Calculated properties

Task: estimate the r²SCAN+rVV10 result for S0.71Si0.29 glass (remark: a learned potential made the glass).
Answer: mass per unit volume 1.78 g cm⁻³

Task: estimate the r²SCAN+rVV10 result for Si0.67La0.2Zr0.13O1.9 glass (remark: a learned potential made the glass; this method failed its lab check; its conductivities tend to be low).
Answer: harmonic (Allen-Feldman) thermal conductivity at 600 K 0.813 W m⁻¹ K⁻¹

Task: estimate the r²SCAN with HSE06's shift result for Al0.61Si0.39O1.7 glass (remark: a learned potential made the glass).
Answer: calculated optical band gap E_g from the Tauc plot 6.058 eV and refractive index at 633 nm 1.575

Q: What does r2SCAN give for Ta0.52Mo0.38Ni0.1 glass (remark: a learned potential made the glass; some cells are partly ordered; not converged)?
A: The thermopower at 300 K is 2.6 μV/K.

Task: estimate the r²SCAN+rVV10 result for silicon boron oxynitride glass (Si0.55B0.45O0.944N0.554) (remark: a learned potential made the glass).
Answer: high-frequency dielectric constant ε_∞ 2.74 and static dielectric constant 4.85

Q: What does r²SCAN with HSE06's shift give for amorphous Ti91Ge9 oxide (remark: a learned potential made the glass)?
A: The calculated optical band gap E_g from the Tauc plot is 4.012 eV and the refractive index at 633 nm is 2.381.

Task: estimate the r²SCAN+rVV10 result for Nb0.53Ta0.39Ge0.08O2.46 glass (remark: a learned potential made the glass).
Answer: density (d) 5.414 g cm⁻³, elastic modulus 71.672 GPa, average coordination number of the cations 5.465, mean nearest-neighbour bond distance 1.937 angstrom and energy of formation -2.823 eV per atom

Task: estimate the r²SCAN+rVV10 result for amorphous Zn78Ga12Al10 oxide (remark: a learned potential made the glass).
Answer: ⟨Z*⟩ of Al 2.66 e, ⟨Z*⟩ of Ga 2.83 e, ⟨Z*⟩ of O -2.00 e and ⟨Z*⟩ of Zn 2.07 e

Task: estimate the r2SCAN result for Ni0.82P0.11Zr0.07 glass (remark: a learned potential made the glass; this method failed its lab check).
Answer: κ_L(300 K) 0.89 W m⁻¹ K⁻¹

Task: estimate the r²SCAN+rVV10 result for Ta0.61Ti0.39O2.3 glass (remark: a learned potential made the glass; this method failed its lab check; its conductivities tend to be low).
Answer: harmonic (Allen-Feldman) thermal conductivity at 100 K 0.384 W m⁻¹ K⁻¹, harmonic (Allen-Feldman) thermal conductivity at 150 K 0.534 W m⁻¹ K⁻¹, harmonic (Allen-Feldman) thermal conductivity at 200 K 0.643 W m⁻¹ K⁻¹, harmonic (Allen-Feldman) thermal conductivity at 250 K 0.724 W m⁻¹ K⁻¹, harmonic (Allen-Feldman) thermal conductivity at 400 K 0.862 W m⁻¹ K⁻¹ and harmonic (Allen-Feldman) thermal conductivity at 500 K 0.908 W m⁻¹ K⁻¹

Q: What does r²SCAN+rVV10 give for In0.5Sn0.28Al0.16Zn0.06O1.61 glass (remark: a learned potential made the glass)?
A: The harmonic specific heat at 100 K is 0.169 J/(g K), the harmonic specific heat at 150 K is 0.250 J/(g K), the harmonic specific heat at 200 K is 0.313 J/(g K), the harmonic specific heat at 250 K is 0.361 J/(g K), the harmonic specific heat at 300 K is 0.396 J/(g K) and the harmonic specific heat at 400 K is 0.441 J/(g K).

Task: estimate the r2SCAN result for amorphous Ta51Cu27N22 (remark: a learned potential made the glass).
Answer: Kubo–Greenwood ρ_dc at 300 K 213 μΩ·cm